Computed values

reaction in water in which HF and H3O⁺ jointly split the Ge–N bond of a Ge(OH)3-NHGe(OH)3 cluster mimicking an oxidized germanium nitride surface, 3 additional explicit water molecules, 1 M preassociated etchant, associative pathway / B3LYP-D4/C-PCM (remark: this method missed its lab check) / ΔG(lower → upper point) at T = 25 °C using the barrier-determining pair from ωB97M-V 26.7 kJ/mol
oxidation in water of the germanium–hydrogen bond of Ge(GeH3)F2-H, a cluster representing germanium, by H2O2, multistep oxidation in 1 M etchant with 3 extra explicit solvent waters / B3LYP-D4/C-PCM (remark: this method missed its lab check; ωB97M-V's barriers for Ge and SiGe are far above those from measured etch rates) / ΔG(lower → upper point) at T = 25 °C using the barrier-determining pair from ωB97M-V 118.5 kJ/mol
rupture of the Si–N linkage of Si(NH2)3–NHSiH3 (a molecular model of silicon nitride) on reaction with the F⁻ ion in water, plus 3 explicit H2O, etchant conc. 1 M, proceeding associatively / B3LYP-D4/C-PCM (remark: this method missed its lab check; ωB97M-V's Si-N barriers are far below those from measured etch rates) / ΔG(lower → upper point) at T = 25 °C using the barrier-determining pair from ωB97M-V 99.0 kJ/mol
aqueous cleavage of the Ge-Ge bond of Ge(GeH3)(OH)2-GeH3 (a cluster model of germanium) by two HF, 3 additional explicit water molecules, 1 M preassociated etchant, associative pathway / B3LYP-D4/C-PCM (remark: this method missed its lab check; a lower path may exist; ωB97M-V's barriers for Ge and SiGe are far above those from measured etch rates) / ΔG(lower → upper point) at T = 25 °C using the barrier-determining pair from ωB97M-V 154.8 kJ/mol
reaction of the F⁻ anion with GeH2(SiH3)–SiH3 (model compound for SiGe) that cleaves the Ge–Si linkage in water, explicit solvation by 3 extra waters, 1 molar etchant, direct channel, not via an adduct / B3LYP-D4/C-PCM (remark: this method missed its lab check; ωB97M-V's barriers for Ge and SiGe are far above those from measured etch rates) / ΔG(lower → upper point) at T = 25 °C using the barrier-determining pair from ωB97M-V 187.2 kJ/mol
the aqueous cleavage of the In-P bond of In(OH)2(H2O)-PH2 (a cluster model of InP) by acid hydrolysis with H3O⁺, 3 further explicit waters, etchant at 1 mol/L, hydrolysis / B3LYP-D4/C-PCM (remark: this method missed its lab check; the metal has fewer neighbors than in many solids, so may react far more easily than its film; the metal may hold too few waters; ωB97M-V's barriers on metals are below measured ones) / ΔG(lower → upper point) at T = 25 °C using the barrier-determining pair from ωB97M-V 85.7 kJ/mol
the aqueous cleavage of the B-N bond of B(OH)2-NHSiH3 (a cluster model of SiBN) by water (helped by H3PO4), 3 further explicit waters, etchant at 1 mol/L, associative path / B3LYP-D4/C-PCM (remark: this method missed its lab check) / ΔG(lower → upper point) at T = 25 °C using the barrier-determining pair from ωB97M-V 50.3 kJ/mol
Ge–H bond scission by OH⁻(aq) in the SiGe model cluster GeH(SiH3)F–H, plus 3 explicit H2O, etchant conc. 1 M, proceeding associatively / B3LYP-D4/C-PCM (remark: this method missed its lab check; ωB97M-V's barriers for Ge and SiGe are far above those from measured etch rates) / ΔG(lower → upper point) at T = 25 °C using the barrier-determining pair from ωB97M-V 104.8 kJ/mol
reaction of the F⁻ anion with Si(OH)F2–OSiH3 (model compound for SiO2) that cleaves the Si–O linkage in water, plus 6 explicit H2O, etchant conc. 1 M, proceeding associatively / B3LYP-D4/C-PCM (remark: this method missed its lab check) / ΔG(lower → upper point) at T = 25 °C using the barrier-determining pair from ωB97M-V 50.8 kJ/mol
the aqueous cleavage of the Si-Si bond of SiH(OH)-SiH2 in the ring SiH(OH)(SiH2)4 (a cluster model of amorphous silicon) by OH⁻, 3 further explicit waters, etchant at 1 mol/L, direct path with no adduct / B3LYP-D4/C-PCM (remark: this method missed its lab check; a lower path may exist) / ΔG(lower → upper point) at T = 25 °C using the barrier-determining pair from ωB97M-V 88.7 kJ/mol
the aqueous cleavage of the Nb-O bond of NbO(OH)2-ONbO(OH)2 (a cluster model of Nb2O5) by H3PO4, 3 further explicit waters, etchant at 1 mol/L, a path on which the metal first binds the new group / B3LYP-D4/C-PCM (remark: this method missed its lab check; rough, as its top isn't a saddle; the metal has fewer neighbors than in many solids, so may react far more easily than its film; the metal may hold too few waters; ωB97M-V's barriers on metals are below measured ones; forms with a further bridge, which can be much lower, were left out) / ΔG(lower → upper point) at T = 25 °C using the barrier-determining pair from ωB97M-V 38.4 kJ/mol
Al–Sb bond oxidation in Al(OH)2(H2O)-SbH2 (AlSb cluster model) by aqueous H2O2, multistep oxidation in 1 M etchant with 3 extra explicit solvent waters / B3LYP-D4/C-PCM (remark: this method missed its lab check; the metal has fewer neighbors than in many solids, so may react far more easily than its film; the metal may hold too few waters; ωB97M-V's barriers on metals are below measured ones) / ΔG(lower → upper point) at T = 25 °C using the barrier-determining pair from ωB97M-V 41.6 kJ/mol
NH3-promoted aqueous-phase hydrolysis of the Si-Ge linkage in the Si(GeH3)(OH)2-GeH3 cluster representing SiGe, plus 3 explicit H2O, etchant conc. 1 M, proceeding associatively / B3LYP-D4/C-PCM (remark: this method missed its lab check; ωB97M-V's barriers for Ge and SiGe are far above those from measured etch rates) / ΔG(lower → upper point) at T = 25 °C using the barrier-determining pair from ωB97M-V 61.8 kJ/mol
cleavage of the Si–H bond in the SiGe cluster model Si(GeH3)2(OH)-H by aqueous F⁻, plus 3 explicit H2O, etchant conc. 1 M, proceeding associatively / B3LYP-D4/C-PCM (remark: this method missed its lab check; rough, as its top isn't a saddle) / ΔG(lower → upper point) at T = 25 °C using the barrier-determining pair from ωB97M-V 109.1 kJ/mol
Si-Ge bond oxidation in SiGe (modeled as a Si(OH)3-GeH3 cluster) by peracetic acid (PAA) in aqueous solution, multistep oxidation in 1 M etchant with 3 extra explicit solvent waters / B3LYP-D4/C-PCM (remark: this method missed its lab check; ωB97M-V's barriers for Ge and SiGe are far above those from measured etch rates) / ΔG(lower → upper point) at T = 25 °C using the barrier-determining pair from ωB97M-V 87.7 kJ/mol
aqueous cleavage of the Ge-Si bond of GeH-Si at a corner of a ten-atom cage cut from silicon and capped with H, as on a (111) face, with Si elsewhere (a cluster model of SiGe) by OH⁻, explicit solvation by 3 extra waters, 1 molar etchant, direct channel, not via an adduct / B3LYP-D4/C-PCM (remark: this method missed its lab check; ωB97M-V's barriers for Ge and SiGe are far above those from measured etch rates) / ΔG(lower → upper point) at T = 25 °C using the barrier-determining pair from ωB97M-V 129.3 kJ/mol